Calculated properties

hybrid DFT (HSE06) run on E-phase TiNiSi, neutral titanium monovacancy, 24-atom cell, from the pure elements (remark: doubtful: it includes the strain energy of another functional's geometry) finished: energy of formation = 4.2 eV
DFT (r2SCAN) run on Ni₃Ga₇ [Im3̄m], neutral nickel monovacancy, 40-atom cell, Ga-rich finished: energy of formation = 0.5 eV
r2SCAN+SOC run on Ba₂Ga₃Al₄Ge [P4̄m2], neutral gallium on the aluminum site (site 3 of 3), 40-atom cell, from the pure elements (remark: doubtful: it includes the strain energy of another functional's geometry) finished: energy of formation = -0.2 eV
r2SCAN+D4 run on La2Au3Zn6 [P31m], neutral Au-on-Zn antisite (8-fold site), 33-atom cell, from the pure elements finished: energy of formation = -0.5 eV
r2SCAN+rVV10 run on La2RuIrP2O2 [P-4m2], neutral Ru-on-Ir antisite, 32-atom cell, from the pure elements finished: energy of formation = -0.2 eV
DFT-PBEsol run on Ca₅MgGa₂ [Fmmm], neutral magnesium monovacancy, 32-atom cell, from the pure elements finished: energy of formation = 0.5 eV
vdW-DF-C09 run on BaIrGa₆ [P4/mmm], neutral gallium monovacancy (next to 5 Ga), 32-atom cell, from the pure elements (remark: doubtful: it includes the strain energy of another functional's geometry) finished: energy of formation = 1.4 eV
MACE-MPA-0 (machine-learned potential) run on Pt₃NiCu₄ [Amm2], neutral copper monovacancy (next to 7 Cu, 1 Ni and 4 Pt), 32-atom cell, from the pure elements finished: energy of formation = 1.3 eV